Simulation summary

crystal  space group  case  functional  remark  result
tetragonal Pt4BaSi4(100) surface  I4/m, tetragonal  t_film = 8.4 Å  DFT (r2SCAN)  -  DOS near E_F (about ±0.2 eV) 0.307 states/eV per atom
tetragonal AlIn2Zr(100) surface  I4/mmm, tetragonal  t_film = 6.2 Å  HISS  -  DOS near E_F (about ±0.2 eV) 0.474 states/eV per atom
Mg3Y3Au2Ga  P-62m  (10-10) surface, 19.7 Å film  hybrid DFT (HSE06)  doubtful  DOS near E_F (about ±0.2 eV) 0.532 states/eV per atom
LaAu2GaSi  P4/nmm  (100) surface, 8.7 Å film  DFT (r2SCAN)  -  DOS near E_F (about ±0.2 eV) 0.544 states/eV per atom
trigonal Ta2C(10-10) surface  P-31m, trigonal  t_film = 7.8 Å  hybrid DFT (HSE06)  -  DOS near E_F (about ±0.2 eV) 0.380 states/eV per atom
Mg3Ir2RhIn3  P-62m  -  HISS  -  DOS near E_F (about ±0.2 eV) 0.282 states/eV per atom
Ni4Pd  -  (110)-cut slab, roughly 8 Å in thickness, a {210} face of the cubic parent, outermost nickel substituted with iron  hybrid DFT (HSE06)  -  DOS near E_F (about ±0.2 eV) 0.252 states/eV per atom; spin polarisation of the electronic states near the Fermi level -10.57 %; highest spin magnetic moment among all atomic sites 3.465 μB
TiCuSb  I4/mmm  (001) surface, 13.4 Å film  DFT (LDA)  -  DOS near E_F (about ±0.2 eV) 0.720 states/eV per atom
orthorhombic TiScGe4  Amm2, orthorhombic  -  BEEF-vdW  -  DOS near E_F (about ±0.2 eV) 0.342 states/eV per atom
PdGa3Sn  P21/m  (010) surface, 3.9 Å film  HSEsol  -  DOS near E_F (about ±0.2 eV) 0.278 states/eV per atom
monoclinic Pd7Pt3(100) surface  C2/m, monoclinic  t_film = 20.6 Å  HSEsol  -  DOS near E_F (about ±0.2 eV) 1.178 states/eV per atom
Mn2Ga2Si  P-3m1  (0001) surface, 14.9 Å film  MS-B86bl  -  DOS near E_F (about ±0.2 eV) 0.507 states/eV per atom; spin polarisation of the electronic states near the Fermi level -44.43 %; highest spin magnetic moment among all atomic sites 3.257 μB
tetragonal Al2Cu2Ag  P4/mbm, tetragonal  -  PBEsol+D3  -  DOS near E_F (about ±0.2 eV) 0.269 states/eV per atom
hexagonal Nb2TiN3(11-20) surface  P-6m2, hexagonal  t_film = 7.3 Å  DFT (r2SCAN)  -  DOS near E_F (about ±0.2 eV) 0.435 states/eV per atom
cubic Nb  Fd-3m, cubic  -  HSEsol  -  DOS near E_F (about ±0.2 eV) 0.830 states/eV per atom
trigonal Mo3CrC2N2  P3m1, trigonal  -  HSE03  -  DOS near E_F (about ±0.2 eV) 0.314 states/eV per atom
tetragonal AlAu2(001) surface  I41/amd, tetragonal  t_film = 5.7 Å  v2-sregTM  -  DOS near E_F (about ±0.2 eV) 0.407 states/eV per atom
ZrMnPt2  I4/mmm  -  DFT (LDA)  -  DOS near E_F (about ±0.2 eV) 0.749 states/eV per atom; Fermi velocity averaged over the Fermi surface 3.818 10⁵ m/s; spin polarisation of the electronic states near the Fermi level -51.62 %; highest spin magnetic moment among all atomic sites 3.267 μB
CmAs  -  (001)-cut slab, ~12 Å thick, outermost Cm replaced by Er  DFT-PBEsol  -  DOS near E_F (about ±0.2 eV) 2.272 states/eV per atom; spin polarisation of the electronic states near the Fermi level -79.85 %; highest spin magnetic moment among all atomic sites 6.628 μB
cubic ZnPdRhFe  F-43m, cubic  -  OFR2  -  DOS near E_F (about ±0.2 eV) 0.705 states/eV per atom; Fermi velocity averaged over the Fermi surface 2.683 10⁵ m/s; spin polarisation of the electronic states near the Fermi level -76.53 %; highest spin magnetic moment among all atomic sites 3.209 μB
tetragonal CoRhSrSi2  I-4m2, tetragonal  -  LDA (VWN)  -  DOS near E_F (about ±0.2 eV) 0.387 states/eV per atom
fluorite-type Al2Pt  -  -  hybrid DFT (HSE06)  -  DOS near E_F (about ±0.2 eV) 0.338 states/eV per atom; Fermi velocity averaged over the Fermi surface 11.65 10⁵ m/s
CuMg5  -  (10-10)-cut slab, approximately 9 Å in thickness, {11-20}-oriented in the parent hexagonal frame, silver in place of the outermost magnesium  DFT (r2SCAN)  -  DOS near E_F (about ±0.2 eV) 0.356 states/eV per atom
orthorhombic NiRhMo2(110) surface  Pmmm, orthorhombic  t_film = 11.0 Å  hybrid DFT (HSE06)  -  DOS near E_F (about ±0.2 eV) 0.672 states/eV per atom